r²SCAN predicts that the (011) surface plane of La11Y5O24 (lanthanum yttrium oxide) (C2) (terminated by 3 O, with 3 O and O beneath, from the bulk band edges) has an electron affinity of 1.75 eV.
r²SCAN predicts that the (101) surface plane of MgPd5Te (magnesium palladium telluride) (P4/mmm) (terminated by half a layer of Pd, with Pd and Pd beneath) has a surface energy σ of 1.28 J m-2.
r²SCAN+rVV10 predicts that PtO2 (platinum oxide) (P6_3mc) has a theoretical monolayer band gap of 2.13 eV, a theoretical minimum direct band gap of the monolayer of 2.61 eV and a theoretical monolayer bandgap with SOC of 2.14 eV.
HSE predicts that the carbon–zinc complex (C(i)–Zn(Si)) in Si (remark: Zn_Si–C_i(0) can rearrange into a lower defect; Zn_Si–C_i(0) has rearranged away from the named sites; the host may rearrange around Zn_Si–C_i(0); Zn_Si–C_i can rearrange into a lower defect) has a (-/0) level relative to the valence band maximum of 0.68 eV and a (-/0) level's depth below the conduction band minimum of 0.46 eV.
r²SCAN+rVV10 with HSE06 band edges predicts that dysprosium replacing actinium in AcCl3 (actinium chloride) (P6_3/m) has an emission FWHM at 300 K for electron capture in charge state +1 of 0.72 eV.
HSE predicts that the (10-14) surface plane of CsSmS2 (cesium samarium sulfide) (R-3m) (S-terminated, with CsSm beneath, from the bulk band edges) (remark: 4f levels left out) has an electron affinity of 2.05 eV.
r²SCAN predicts that the (010) surface of Cs3NaPb4 (Cmcm) (ending in Cs over 2 Pb, from the bulk band edges) has a VBM depth below vacuum of 2.13 eV.
r²SCAN gives the (110) surface plane of Ca-Zn compound CaZn (Cmcm) (Ca-terminated, with Zn beneath) a tensile surface stress τ averaged over in-plane directions of 0.6 N/m.
r²SCAN gives the (10-12) surface of Ca2CuZn2P3 (P63/mmc) (ending in half a plane of Ca over Cu (out of CuP2), 2 P (out of CuP2), Zn, half a plane of Ca and Zn) a tensile surface stress τ averaged over in-plane directions of -0.2 N/m.
r²SCAN gives the (013) surface of BaAu2P4 (Fddd) (ending in P over P and BaAu2) a surface energy σ of 0.57 J m-2.
r²SCAN with HSE06 band edges gives yttrium replacing calcium in aragonite CCaO3 (Pnma) (remark: further charges may be stable) a (-/+) level relative to the valence band maximum of 4.34 eV and a (-/+) level's depth below the conduction band minimum of 1.87 eV.
r²SCAN+U predicts that the (001) surface plane of MnO6SbV (Pbcn) (O-terminated, with O and O beneath, from the bulk band edges) has an electron affinity of 5.07 eV.